vdW-DF-cx gives SnZrTe4 in P-3m1 (under biaxial strain of -0.5% in the (0001) plane) a density of states within about 0.2 eV of the Fermi level of 0.333 states/eV per atom.
DFT-PBEsol gives HfCoCuAl in Pmm2 (on the lattice of TiCoCuAl) a density of states within about 0.2 eV of the Fermi level of 0.577 states/eV per atom and a mean Fermi velocity of 4.247 10⁵ m/s.
DFT-PBE predicts that a sheet of MoSnSe4 (on the lattice of VSnSe4) has a density of states within about 0.2 eV of the Fermi level of 0.659 states/eV per atom.
DFT (LDA) gives a two-dimensional crystal of TaHf2Se6 (both in-plane lattice constants changed by +3.2%) a density of states within about 0.2 eV of the Fermi level of 0.400 states/eV per atom.
DFT-PBE gives PtCo2Fe3 in P-3m1 a density of states within about 0.2 eV of the Fermi level of 1.088 states/eV per atom, a spin polarisation near the Fermi level of -74.01 % and a largest spin moment on one atom of 2.849 μB.
DFT-r2SCAN gives a sheet of TaSnS3Se a density of states within about 0.2 eV of the Fermi level of 0.381 states/eV per atom.
DFT-PBEsol predicts that NiAs-type MoN has a density of states within about 0.2 eV of the Fermi level of 0.470 states/eV per atom and a mean Fermi velocity of 7.032 10⁵ m/s.
DFT-PBEsol predicts that CrTa2C3 in Immm (under biaxial strain of -1% in the (001) plane) has a density of states within about 0.2 eV of the Fermi level of 0.395 states/eV per atom, a spin polarisation near the Fermi level of 21.01 %, a largest spin moment on one atom of 1.989 μB, an energy relative to the unstrained cell of 4.272 meV/atom and a mean in-plane stress, positive in tension of -6.529 GPa.